First-principles data

At the hybrid DFT (HSE06) level, the AsTiV (1 0 0) surface (P4/nmm) (t_film = 5.3 Å) shows a work function φ of 4.0 eV.
According to vdW-DF-cx, a (110) thin film of Cu₄Ni (≈8-Å-thick layer, film plane {210} in the underlying cubic frame, outermost Cu exchanged for Ru) has a work function φ of 4.1 eV.
According to DFT (r2SCAN), the (100) surface of CaRu2GeAs (I4mm) (4.2 Å film) has a work function φ of 4.3 eV.
According to HSE12s+SOC, a (101̄0) thin film of Ba₂S₃Y (thickness: approx. 14 Å, indexing: ordered cell) has a work function φ of 2.4 eV.
At the DFT-PBEsol level, a (101̄0) thin film of Fe₄MoTa (~8 Å thick, outermost Fe replaced by Mn) shows a work function φ of 4.4 eV.
According to DFT (r2SCAN), the NbPdSi (1 1 0) surface (Pnma) (t_film = 6.5 Å) has a work function φ of 4.2 eV.
According to DFT-PBEsol, the Cu₂SnSr (112̄0) surface (R3̄m) (t_film = 6.7 Å) has a work function φ of 4.0 eV.
At the HISS level, the Ni₂Sn (101̄0) surface (P6₃/mmc) (t_film = 11.0 Å) shows a work function φ of 4.8 eV.
According to hybrid DFT (HSE06), a (010) thin film of diiron carbide (~10 Å thick, outermost Fe replaced by Cr) (remark: doubtful) has a work function φ of 4.4 eV.
According to DFT (r2SCAN), the (10-10) surface of Zr3Au3Cu2 (P-62m) (11.9 Å film) has a work function φ of 4.4 eV.
According to r²SCAN+D3(BJ), the As₂PdY (1 0 0) surface (P4/nmm) (t_film = 12.0 Å) has a work function φ of 4.0 eV.
According to MS0, an isolated sheet of Ta₅Te₂ has a work function φ of 3.8 eV.
According to optB88-vdW, the AuBa₄Pd (0 0 1) surface (C2/c) (t_film = 12.7 Å) has a work function φ of 1.3 eV.
At the hybrid DFT (HSE06) level, a (110) thin film of AuCuInY (film thickness ~10 Å) shows a work function φ of 3.8 eV.
At the DFT (r2SCAN) level, the Fe₄Ge₆Hf (0 0 1) surface (I4̄2m) (t_film = 4.3 Å) (remark: doubtful) shows a work function φ of 4.4 eV.
According to r²SCAN+D3(BJ), a sheet of Te2Se (R3m) (4 layers) (remark: doubtful) has a work function φ of 5.8 eV.
At the hybrid DFT (HSE06) level, the AlCu₅Ni₂Pt₂ (1 0 0) surface (C2) (t_film = 4.2 Å) shows a work function φ of 5.0 eV.
At the DFT-PBEsol level, a (110) thin film of AuBi (film thickness ~10 Å) shows a work function φ of 4.5 eV.
According to SG4, the (110) surface of WPd5Cu4 (P4/mmm) (3.9 Å film) has a work function φ of 4.8 eV.
According to hybrid DFT (HSE06), the Mg₄ScZn₅ (1 1 0) surface (P4/mmm) (t_film = 4.6 Å) (remark: doubtful: the cells may differ in a second way, such as a distortion that only some of them made, so their differences needn't come from the stated change) has a work function φ of 3.6 eV.
At the DFT (r2SCAN) level, the AsIrSb (0 1 0) surface (P2₁/c) (t_film = 9.5 Å) shows a work function φ of 4.9 eV.
According to DFT (r2SCAN), the GeMnZr (0 1 0) surface (Pnma) (t_film = 5.6 Å) has a work function φ of 4.1 eV.
According to DFT-PBEsol, the GaPdY₂ (1 1 0) surface (P4/mmm) (t_film = 12.4 Å) has a work function φ of 3.5 eV.
At the DFT (r2SCAN) level, the GaNZr₂ (112̄0) surface (R3m) (t_film = 8.1 Å) shows a work function φ of 3.0 eV.